Calculated properties

Ge(100)-(2×1) with two H atoms per dimer, one at each end, C atom (in C4H12NSi; bonded to 2 H, N and C; one of 2 alike) of the adsorbed product of the step Ge-H* + SiH2(NEt2)2 → Ge-SiH2(NEt2)* + HNEt2, adsorbate coverage of 0.78 per nm² by r²SCAN on r²SCAN+rVV10 geometries (remark: the product may have lower forms) -> ground-state q_Bader(C) 0.44 e, final-state partial charge on C from Bader analysis, including the charge of the core hole -0.72 e, change in adsorbate Bader electron population from the ground state to the core-hole state (overestimates electron transfer) 0.27
gaseous Pt(MeCp)HMe, name: hydrido(methyl)(methylcyclopentadienyl)platinum by ωB97M-V//ωB97X-D3(BJ) (remark: not checked against measurements) -> AEA 1.56 eV
GaN(10-10) with one NH2 on each top Ga and one H on each top N, after adsorption of 6.1 HCl per nm², removal of one surface atom as NH3(g), 0.99 nm² surface cell by RPBE//r²SCAN+rVV10 (remark: not checked against measurements; an upper bound) -> removal energy at the easiest site found, with any ligands taken from the surface -0.05 eV
ZrAl (Cmcm), V_{Zr}–N_{i}, in a hole beside the vacant site by RPBE (remark: not checked against measurements) -> formation energy relative to that of another arrangement of the same pair -0.46 eV, formation energy relative to the most stable N site in the extreme Zr-rich limit, where a native defect has zero formation energy 3.06 eV, formation energy relative to the most stable N site in the extreme Al-rich limit, where a native defect has zero formation energy 1.87 eV, formation energy relative to the most stable N site, at the midpoint of the chemical potential range 2.46 eV
MoF6* → MoF5* + F* on Si-terminated tetragonal MoSi2(112) with 14.5 F/nm² preadsorbed, surface cell area 1.24 nm² by harmonic transition-state theory on r²SCAN+rVV10//rev-vdW-DF2 (remark: the same calculation in rev-vdW-DF2 missed its lab check on clean surfaces' barriers; the layer has a lower arrangement that the search missed; the surface itself rearranges; counts from the reactant's rearranged layer; the top may be too high, as its layer is in a higher form than the reactant's; may include a further rebuilding of the surface; any barrier to entering the layer is left out; no saddle was found on the path) -> log10 of the probability of reaction per impinging gas molecule at 300 °C, provided the layer does not block it 0.0
Pt(CH3)2(CO)2 adsorbed on Si-terminated PtSi(011) (b < a < c) precovered with 5.7 Cl nm⁻², surface cell area 1.58 nm² by rev-vdW-DF2 (remark: this method missed its lab check on clean surfaces; the surface itself rearranges; it may split as it lands; it binds differently on the clean surface) -> adsorption energy difference from the bare surface (positive if weaker) 0.96 eV
VN (P-6m2), interstitial Mn by RPBE on r²SCAN geometries (remark: not checked against measurements) -> dissolution energy of Mn, referenced to bulk Mn 7.43 eV
bare monoclinic ZrO2(001), ordered monolayer of the phosphonic acid C10H6F17O3P (R-PO(OH)2 → RPO3H* + H*, R = 1H,1H,2H,2H-perfluorodecyl, H* on a surface anion), 2.48 molecules per nm², 2 per cell by rev-vdW-DF2 (remark: this kind of calculation missed its lab check; such changes were mostly too negative; the surface may rebuild to a lower form; protons moved, so the layer isn't quite the equation's product; includes a rearrangement of the surface) -> coating-induced vacuum level shift without band bending -0.34 eV
amorphous In-Ga oxide (In:Ga = 1:5), O atom (bonded to 3 Ga; 2.68 Å from the defect) (the higher in shift of 2 such) at an O vacancy holding two H (charge 0; as two H on metals; the missing O was bonded to 3 Ga; nearest metals Ga at 1.9 Å, Ga at 2.0 Å, Ga at 2.1 Å, Ga at 3.7 Å and Ga at 3.9 Å) by r2SCAN meta-GGA (remark: not checked against measurements; a learned potential made the glass; with the core hole its sign may differ) -> initial-state O 1s binding energy relative to the average for oxygen in the defect-free film 0.15 eV, initial-state contribution to the O 1s binding energy shift, referenced to the same atom with no defect present 0.21 eV
C vacancy (V_C) near the SiO2/4H-SiC(1-100) interface, 0.2 Å into 4H-SiC from interface 2, site bonded to 1 O + 3 Si by HSE06 hybrid DFT (remark: one site in one model; a metastable level; the defect moves or rebonds away from this site; includes a wider rearrangement of the stack; this method missed its lab check) -> +1/0 CTL referenced to the VBM of amorphous SiO2 2.59 eV, depth of the (+1/0) defect level below the conduction band edge of amorphous SiO2 4.89 eV
lithium fluoride (LiF) (Fm-3m), mode I cleavage on (111), stepped cut, 5.64 Å × 5.64 Å cell with a cell angle of 60° by HSE06 on r²SCAN geometries (remark: not checked against measurements; a lower structure may be missing; may depend on the slab's thickness) -> Griffith work of fracture after relaxation (both fracture surfaces together, lowest-energy structure identified by r2SCAN) 1.554 J/m²
Zn2SiO4 (amorphous), reaction Si-O + NH3 → Si-NH2 + H-O of one molecule with one Si-O bond, one Si–O site (1.63 Å) chosen for a low transition state, Si attacked and bonded to 4 O, O leaving and bonded to 1 Si and 2 Zn at 112° and 141° to the bond, measured in the product by r²SCAN+rVV10 (remark: a learned potential made the glass; other bonds change too; the attacked bond doesn't fully break) -> distance of the departing oxygen atom from the attacked silicon atom 1.68 Å, Si–N_mol distance at the attacked Si 1.98 Å, internuclear distance r from the transferred H to the N of the attacking molecule 2.35 Å, interatomic distance between the departing O and the migrating H 1.00 Å
InGaZnO4 (amorphous, surface OH: 6.9 nm⁻²), band of the skeletal bend at Al bonded to C and three O (the lower in wavenumber of 2 such; 2 modes per cell) at the reacting site before the step O-AlMe(OiPr)* + H2O → O-Al(OH)(OiPr)* + CH4 (earlier: AlMe2(OiPr) monomer binds at O-H and loses Me as CH4), cell area 1.2 nm² by r²SCAN+rVV10 (remark: one small patch, and a learned potential made the glass) -> weight of the assigned motion in the band 23 %
bare CoSi2(111), ending in a Si-Co-Si trilayer, Al atom (bonded to 3 N, and to Co of the surface) of intact adsorbed Al(NMe2)3, coverage 0.91 per nm² by RPBE ΔSCF on r²SCAN+rVV10 geometries (remark: its lab check passed, but had no case like this; its calibration, in a metal, may not carry over) -> Al 2p3/2 BE (vs. EF, one-point calibration to experiment) 73.25 eV
oxygen vacancy with added fluorine near the interface between GeO2 and (001) germanium, 0.4 Å into the a-GeO2 from interface 1 by TASK (remark: one site in one model; shallow levels aren't counted) -> thermodynamically stable charge state with the Fermi level at the Ge valence band maximum 1 e, q(EF = EC), Ge -1 e
AlP (F-43m) at a substitutional Be doping level of 7.6×10²⁰ cm⁻³ (Al-site dopant fraction x = 3.12%), neutral dopants arranged periodically, fixed undoped r2SCAN cell, without spin-orbit interaction by TASK on r²SCAN geometries (remark: not checked against measurements) -> free-hole density normalized to the dopant density (p/N_dop) 1
Ni(cyclo[CCHCHCHCH])(CH2CHCH2) adsorbed on Al-terminated NiAl(100) by RPBE//rev-vdW-DF2 (remark: the same calculation in rev-vdW-DF2 missed its lab check; an adsorbate's ring lies on the surface, and has nearly left its metal) -> formation energy referenced to solid Ni and gas-phase CH4 and H2 8.54 eV
Ge-Si bond breaking by H2O in the water-solvated Ge(SiH3)(OH)2-SiH3 cluster model of SiGe, pure water, 4 explicit water molecules added, via the associative pathway by LC-ωPBE-D3(BJ)/SMD//B3LYP-D4 (remark: this method missed its lab check; ωB97M-V's barriers for Ge and SiGe are far above those from measured etch rates) -> Δ‡G at 25 °C (greatest increase from the reactants or any preceding local minimum) 163.7 kJ mol⁻¹, log₁₀(k_TST/s⁻¹) per bond (pure H₂O, 25 °C) -15.9
wurtzite aluminium nitride, Cd_{Al} defect, charge 0, spin 1/2, about C3v symmetry, nucleus: Al with 4 N at 1.89 to 1.92 Å, 7.14 Å from the atom with the most spin by PBEsol on HSE06 geometries (remark: the isotropic part lacks core polarization) -> ²⁷Al Fermi contact coupling A_iso 2.59 MHz, ²⁷Al anisotropic hyperfine constant b (A∥ = a + 2b) 0.60 MHz
chromium adatom on free-standing single-layer phosphorene by HSE06 hybrid DFT (remark: the same atoms are lower as another defect; the spin is unsure; such sites, shapes and spins missed their lab check) -> net spin magnetic moment (q = 0) 6 μB
the reaction Zr(CH3)2Cp2* + H* → Zr(CH3)2(Cp)* + CpH* on Si-terminated ZrSi2(021) (axes c < a < b) by optB88-vdW//rev-vdW-DF2 (remark: the same calculation in rev-vdW-DF2 missed its lab check; the saddle is only one stage's, and another may be higher; a much lower path may exist; DFT didn't follow the whole path) -> activation energy Ea (reference: reactants adsorbed separately) 2.53 eV
Si0.5Ge0.5(100)-(2×1), with one H on each dimer atom, etch step (*Ge)(*Si)(*SiH)GeH + H(g) → (*Si)(*SiH)GeH2 + *Ge• (H• breaking the Ge-Ge back bond), at a site with one Ge that starts bonded to H at 1.54, Si at 2.40, Si at 2.46 and Ge at 2.44 Å, whose 2.44 Å bond breaks, 1.22 nm² cell by r²SCAN+rVV10 (remark: its k-points omit Γ, so the gap may be too wide; one random arrangement of the alloy) -> highest occupied orbital energy of the initial slab on the absolute vacuum scale -5.06 eV, E_LUMO (slab, before reaction, vs. vacuum) -3.38 eV
In-Ga-Zn oxide (amorphous, 1:1:4 metal atomic ratio), O atom (bonded to 1 Ga and 2 Zn; 1.59 Å from the defect) at interstitial H (charge -1; as a hydroxyl; nearest metals Zn at 2.3 Å, Zn at 2.5 Å, Zn at 2.5 Å, Zn at 2.6 Å and Ga at 2.9 Å) by r2SCAN meta-GGA (remark: such values missed their lab check; a learned potential made the glass; it may ionize in a larger cell; metals trap two of the electrons, and in HSE06 such forms are almost never as stable as charge +1; includes a lasting rearrangement of the glass) -> C_Q(¹⁷O) -4.22 MHz, asymmetry parameter η of the electric field gradient tensor 0.56
HfO2 (Pca21), Sr on Hf's site next to interstitial H, charge -1, C1 symmetry by HSE06 at r²SCAN's lattice (remark: the structure may be metastable in r2SCAN) -> hydrogen–oxygen bond distance in the defect center 0.967 Å, d(H···O) from the defect H to the closest acceptor it faces 2.091 Å
R3m-structured InGaZnO4 with 4.9×10²⁰ Zr atoms per cubic centimeter in place of 4% of its In atoms, Ga and Zn on separate crystal planes, periodically arranged neutral dopants, cell fixed to the undoped r2SCAN one, spin-orbit interaction omitted by LAK on r²SCAN geometries (remark: the same calculation in HSE06 missed its lab check) -> theoretical bandgap shift of the undoped host with the same number of added electrons and a uniform compensating background 0.006 eV, absorption-edge upshift ΔE (undoped host + jellium, same electron concentration n) 0.773 eV, electron optical effective mass (undoped host, same electron concentration, jellium background) 0.359 mₑ, bare free-carrier plasmon energy of the impurity-free host with the same number of added electrons in jellium 1.37 eV
the reaction N2O* → N2* + O* on Ru(0001) precovered with 2.5 acac per nm², 1.59 nm² cell, acac: acetylacetonate by harmonic transition-state theory on optB88-vdW//rev-vdW-DF2 (remark: the same calculation in rev-vdW-DF2 missed its lab check on clean surfaces' barriers) -> log10(kf/s⁻¹) at 200 °C 12.5, log10(kf/s⁻¹) at 300 °C 12.7, log10(kf/s⁻¹) at 400 °C 12.8, log10 of the site-normalized backward rate constant in s⁻¹ at unit coverages, 300 °C -11.8, log10 of the probability of reaction per impinging gas molecule at 300 °C, provided the layer does not block it 0.0
abstraction reaction SiBr4 + GeH3 → SiBr3 + GeH3Br in the gas phase by transition-state theory with Eckart tunneling on r²SCAN-D4//ωB97X-D3(BJ) -> decadic logarithm of the reaction rate constant in cm³ per molecule per second at 100 °C in the high-pressure limit -16.0, decadic logarithm of the reaction rate constant in cm³ per molecule per second at 200 °C in the high-pressure limit -15.4, decadic logarithm of the reaction rate constant in cm³ per molecule per second at 300 °C in the high-pressure limit -15.0, decadic logarithm of the reaction rate constant in cm³ per molecule per second at 400 °C in the high-pressure limit -14.7
amorphous HfO2 on amorphous InGaZn4O7, O atom (bonded to 2 Zn at 2.04 to 2.12 Å, 1 Hf at 2.06 Å and 1 In at 2.34 Å; 2.3 Å from the defect's centre; 1.0 Å into the amorphous InGaZn4O7 from the interface) at an O vacancy (charge 0; 0.6 Å into the amorphous InGaZn4O7 from the interface) in a stack by r²SCAN ΔSCF on HSE06 geometries (remark: atoms' shifts narrowly missed their lab check; one small model of the interface) -> ΔEB(O 1s) relative to the same atom in the defect-free system 0.32 eV
amorphous InZnO_x (In/Zn = 1/2), Zn atom (bonded to 4 O at 1.93 to 2.02 Å), defect-free, melt-quenched sample 4 by LAK on r²SCAN geometries (remark: such values missed their lab check; a learned potential made the glass) -> C_Q(⁶⁷Zn) 13.7 MHz
diamond (carbon), Ga_{C} defect, charge +1, spin 1, about C3v symmetry, nucleus: C with 3 C at 1.49 to 1.51 Å and 1 Ga at 1.82 Å, with the most spin, mean of 3 alike by PBEsol on HSE06 geometries (remark: probably depends on the cell's size) -> A_iso(¹³C) 5.69 MHz, dipolar ¹³C hyperfine coupling constant T (A∥ = a_iso + 2T) 10.1 MHz, ∫(ρ↑ − ρ↓) dV over the atom's Voronoi cell 0.172 electrons
a-Ga2O3, O atom (neighbours Ga at 1.84 Å (which has 4 O), Ga at 1.86 Å (4 O), Ga at 1.89 Å (4 O); 3.93 Å from the defect) at an O vacancy holding one H (charge 0; as H on metal; the missing O was bonded to 3 Ga; nearest metals Ga at 1.5 Å, Ga at 2.0 Å, Ga at 3.0 Å, Ga at 3.2 Å and Ga at 3.3 Å) by LAK on r²SCAN geometries (remark: not checked against measurements; a learned potential made the glass; this form is never the stable one in HSE06) -> Fermi contact coupling A_iso of ¹⁷O -84.0 MHz, ¹⁷O hyperfine tensor eigenvalue closest to zero -70.0 MHz, ¹⁷O hyperfine principal value (intermediate in magnitude) -70.0 MHz, largest-magnitude ¹⁷O A-tensor principal component -112 MHz
monoclinic Hf0.5Zr0.5O2, space group P21/c, with Mg on 6.25% and W on 6.25% of cation sites, σ = 0, single SQS configuration, Hf14Zr14Mg2W2O64 by r²SCAN+rVV10 -> effective coordination number around W 6.4, mean bond length around W 1.971 Å, effective coordination number around O 3.3, mean bond length around O 2.115 Å